First-principles data

AlGa3As4 (space group P3m1, trigonal), +1.5% biaxial strain in the (0001) plane by SevenNet-0 (machine-learned potential) => strain energy 3.887 meV/atom, average in-plane stress (tensile positive) 1.703 GPa
BaMg4Si3 (space group P4/mmm) by PET-MAD-S 1.6 (machine-learned potential) => formation energy -0.3 eV/atom
Au3CsSe2 (space group P-3m1, trigonal), on the lattice of CsAu3S2 by PBE => calculated smallest direct gap 2.334 eV
Ni2Ti2GeSi (space group Pmn21, orthorhombic) by SevenNet-0 (machine-learned potential) => formation energy -0.8 eV/atom
FeBC (space group P-6m2) by r²SCAN => total magnetic moment per atom 1.0 μB per atom
PbV3 (space group P63/mmc, hexagonal), +1% biaxial strain in the (0001) plane by PBEsol => DOS near EF (about ±0.2 eV) 1.314 states/eV per atom, strain energy 1.962 meV/atom, average in-plane stress (tensile positive) 2.139 GPa
MoNbSe3Te (space group P3m1, trigonal) by optB88-vdW => formation energy -0.6 eV/atom
BaSrCr2O6 (space group Fm-3m), +3% biaxial strain in the (001) plane, other dimensions held by vdW-DF2 => DOS near EF (about ±0.2 eV) 0.784 states/eV per atom, highest spin moment of any atom 1.757 μB
InS (space group P-6m2) by LDA => lowest optical phonon frequency at Γ (imaginary shown as negative) 23.81 cm^-1
HgZnS2 (space group P3m1), +2% uniaxial strain along [11-20] by Stillinger-Weber (force field) => cell volume per atom 22 Å³/atom
PbSiO4 (space group I-4m2, tetragonal), on the lattice of GeSiO4 by PBE0@PBE => calculated VBM–CBM gap 4.1 eV
B2NAs (space group P-4m2, tetragonal), -0.5% uniaxial strain along [001] by HSEsol => calculated smallest direct gap 0.640 eV
HfGeSiO6 (space group P2) by PBEsol (remark: doubtful) => hole effective mass mh* harmonically averaged over directions 2.574 mₑ
SrGeCO (space group P3m1, trigonal) by PBEsol => cell volume per atom 19 Å³/atom
Ni4CoSi10 (space group I4/m, tetragonal), +1% biaxial strain in the (001) plane by GFN1-xTB (tight binding) => strain energy 0.226 meV/atom, average in-plane stress (tensile positive) 0.543 GPa
KC (space group I41/acd, tetragonal) by PBEsol => G_Hill 8.62 GPa, modulus of elasticity (Hill average) 22.72 GPa, elastic stiffness constant C11 32.16 GPa, elastic stiffness constant C12 16.44 GPa, elastic stiffness constant C13 13.08 GPa
MoVN2 (space group P4/mmm, tetragonal) by PBEsol => total magnetic moment per atom 0.1 μB per atom
MoVC (space group P3m1) by r²SCAN => DOS near EF (about ±0.2 eV) 0.474 states/eV per atom, average Fermi velocity 4.842 10⁵ m/s
wurtzite AlSb by r²SCAN => formation energy -0.3 eV/atom [lab value: AlSb (cubic, F-43m): formation enthalpy -50.2 kJ/mol (298 K)]
fcc Ca (space group Fm-3m, cubic) by PBEsol (remark: doubtful: the average over energy may be far from the value at the Fermi level itself, and can even change the other way) => DOS near EF (about ±0.2 eV) 1.290 states/eV per atom
BiVLi2O6 (space group R3, rhombohedral), on the lattice of Li2NbBiO6 by HSE06 => calculated smallest direct gap 2.423 eV
Fe3Tm4Sb8 (space group I222, orthorhombic) by PBE => formation energy -0.5 eV/atom
NbYO4 (space group P-4m2, tetragonal) by SevenNet-l3i5 (machine-learned potential) => lowest optical phonon frequency at Γ (imaginary shown as negative) -204.0 cm^-1
GaIn3Se4 (space group Pm, monoclinic) by PBE+D3(BJ) => formation energy -0.5 eV/atom